## isolated Ni atom adsorbed at the B-type ledge of Pt(111) (triangular microfacet geometry)
DFT (PBEsol) results
remark: the same calculation in r2SCAN+rVV10 missed its lab check on barriers
Ea for hopping on the upper terrace: 0.250 eV
activation energy for adatom hopping along the foot of the step: 0.388 eV
step-down diffusion barrier via the hopping mechanism, relative to the upper-edge site: 0.621 eV
ΔEES for the hopping mechanism, ETS(descent) − ETS(terrace): 0.308 eV
Ea for step descent by exchange (initial state at the upper step edge): 0.698 eV
Ehrlich-Schwoebel (ES) barrier, exchange mechanism, as descent saddle minus terrace saddle: 0.386 eV